Calculated properties

Calculations on Fe3CoAl6 (space group P4/mmm) (double counting: fixed, bands: pbesol, kelvin: 600) with PBEsol+DMFT at 600 K with a fixed double counting, paramagnetic yield an energy gap from paramagnetic DMFT of 0.0 eV, a mass enhancement m*/m from DFT+DMFT of 1.83, a Sommerfeld coefficient γ per formula unit from DMFT of 41.7 mJ/(mol K²), a largest long-time local moment (z component, paramagnetic DMFT) of 0.93 μ_B and a largest instantaneous local magnetic moment along one axis from DMFT of 1.86 μ_B.
Calculations on MnFe3B4 (space group Pm) (double counting: fixed, bands: r2scan, kelvin: 600) with r²SCAN+DMFT at 600 K with a fixed double counting, paramagnetic yield an energy gap from paramagnetic DMFT of 0.0 eV and a largest instantaneous local magnetic moment along one axis from DMFT of 2.18 μ_B.